HSE06 run on SiO2 on the Si3N4 substrate in model 2, N atom (bonded to 3 Si at 1.70 to 1.75 Å; 6.5 Å into the amorphous Si3N4 from the interface) in a stack (remark: one small model of the interface) finished: N IAO charge (ground state) = -1.09 e
r2SCAN-D4//ωB97X-D3(BJ) run on gas-phase abstraction Rh(EtCp)(chd) + H → Rh(cyclo[C(CH2CH2)CHCHCHCH])(chd) + H2, chd: 1,3-cyclohexadiene (remark: the same calculation in ωB97M-V missed its lab check on activation energies) finished: ΔH‡(298 K) relative to separated reactants on the doublet surface = 8.3 kJ mol⁻¹
HSE06 on r2SCAN geometries run on amorphous InGaZnO4 (cooled at 270 K/ps), O atom (bonded to 1 In and 3 Zn; 2.48 Å from the defect) at an O vacancy (charge +2; the missing O was bonded to 2 In and 1 Zn; nearest metals Zn at 2.0 Å, In at 2.5 Å, In at 2.6 Å, Zn at 2.8 Å and Zn at 3.0 Å) (remark: such values missed their lab check; a learned potential made the glass; includes a lasting rearrangement of the glass; the sign means little, as η is near 1) finished: nuclear quadrupole coupling constant C_Q of ¹⁷O = -2.97 MHz
rev-vdW-DF2 run on amorphous Si3N4 with 4.3 F and 4.3 NH per nm², band of the N-H stretch of NH bonded to two Si (3 modes per cell), supercell cross-section 1.2 nm² (remark: one small patch, and a learned potential made the glass) finished: average interatomic distance in the bonds that stretch = 1.021 Å
CCSD(T)//PBE0-D3(BJ) run on gas-phase reaction BCl(NH2)2 → BCl(NH2) + NH2 (remark: not checked against measurements) finished: bond dissociation enthalpy (BDE) at 298 K = 532.8 kJ mol⁻¹
harmonic transition-state theory on r2SCAN+rVV10//rev-vdW-DF2 run on reaction Ni(CH3N(CH3)CH2C(CH3)O)(dmap)* → Ni(dmap)* + CH3N(CH3)CH2C(CH3)O* on Ni/Si-terminated NiSi(111), dmap: 1-dimethylamino-2-propoxide (remark: the same calculation in rev-vdW-DF2 missed its lab check on barriers; the saddle has no imaginary mode on a rigid slab; the surface itself rearranges; further bonds break past the saddle) finished: log10(k1/s⁻¹), forward step, T = 200 °C = 9.7, log10(k1/s⁻¹), forward step, T = 300 °C = 10.4, log10(k1/s⁻¹), forward step, T = 400 °C = 10.9, log10 of the reverse rate coefficient in s⁻¹ per surface site at 300 °C, for unit coverages of the reacting species = -7.9
HSE06 run on 4H-carborundum, Ni_Si, most stable geometry for each charge state (remark: it may have changed its form; not checked against measurements) finished: Fermi level above EV at which the stable charge state changes between 0 and -1, with +2% biaxial strain in the (001) plane = 0.791 eV
optB88-vdW//rev-vdW-DF2 run on reaction CoO(iPr-amd)* → CoO* + iPr-amd* on Co(0001), iPr-amd: N,N'-diisopropylacetamidinate (remark: the same calculation in rev-vdW-DF2 missed its lab check) finished: activation energy from the adsorbed reactant = 0.94 eV
r2SCAN-D4//PBE0-D3(BJ) run on the gas-phase reaction Co(iPr-amd)2 → Co(iPr-amd) + iPr-amd, iPr-amd: N,N'-diisopropylacetamidinate (remark: not checked against measurements) finished: ΔH_298K of reaction = 396.6 kJ mol⁻¹
r2SCAN run on elemental silicon, Pd_Si, zero net charge (remark: rough, as its electronic state depends on the k-points; rough, as an atom is too loosely held to be harmonic) finished: smallest eigenvalue of the on-site force-constant matrix of Pd = 9.3 eV/Å², intermediate principal on-site spring constant k_mid of palladium = 9.9 eV/Å², largest eigenvalue of the on-site force-constant matrix of Pd = 15.5 eV/Å²
RPBE on rescaled rev-vdW-DF2 geometries run on single Sb_Si defect 2.7 Å beneath the Si-terminated IrSi(011) surface, axis convention b < a < c (remark: the same calculation in rev-vdW-DF2 missed its lab check on pure metals) finished: substitution energy of Sb for Si (Sb referenced to gas-phase SbH3 minus 3/2 H2, Si to solid Si) = 0.55 eV
rev-vdW-DF2//r2SCAN+rVV10 run on bulk crystalline NiCl2 (R-3m), etch reaction NiCl2(s) + CH3COOH(g) → NiCl(CH3COO)(g) + HCl(g) (remark: only r2SCAN+rVV10 has a lab check's verdict) finished: net reaction energy per atom removed = 2.36 eV